Computed values

We ran r²SCAN+rVV10 on NiSeS (space group Pc, #7) and found that its ρ is 5.32 g/cc, its energy above the convex hull of competing phases is 113 meV per atom and its atomization energy per atom is 3.85 eV per atom.
We ran DFT-r2SCAN on LiTlSn (space group F-43m) and found that its ρ is 6.80 g/cc, its energy above the convex hull of competing phases is 84 meV per atom, its atomization energy per atom is 2.44 eV per atom and its total DOS at the Fermi energy is 0.11 per eV per atom.
We ran r²SCAN+U on MoBi2O6 (space group Pca21, #29) and found that its ρ is 8.07 g/cc and its energy above the convex hull of competing phases is -20 meV per atom. Experiment gives MoBi2O6 (Pca21) a density of 8.26 g/cm³ (γ, koechlinite, pycnometry).
We ran r²SCAN+D4 on BiAsTe3 (space group R3m, #160) and found that its ρ is 6.96 g/cc and its energy above the convex hull of competing phases is 34 meV per atom.
When VFeP (space group Pnma) is calculated with DFT-PBE, the ρ is 6.67 g/cc, the energy above the convex hull of competing phases is -181 meV per atom, the atomization energy per atom is 5.42 eV per atom and the total DOS at the Fermi energy is 0.42 per eV per atom.
When RuSbS (space group P21/c, #14) is calculated with DFT-r2SCAN, the ρ is 7.63 g/cc, the energy above the convex hull of competing phases is -40 meV per atom and the atomization energy per atom is 4.47 eV per atom. In the lab, it shows a density of 7.76 g/cm³ (arsenopyrite type, 298 K, X-ray density).
When NiHgAgCl6 (space group Pc, #7) is calculated with r²SCAN+rVV10, the ρ is 4.79 g/cc, the energy above the convex hull of competing phases is 61 meV per atom, the atomization energy per atom is 2.64 eV per atom and the total DOS at the Fermi energy is 0.12 per eV per atom.
We ran DFT-r2SCAN on Fe4BP (space group I422) and found that its ρ is 7.21 g/cc, its energy above the convex hull of competing phases is 122 meV per atom, its atomization energy per atom is 4.87 eV per atom and its total DOS at the Fermi energy is 0.64 per eV per atom.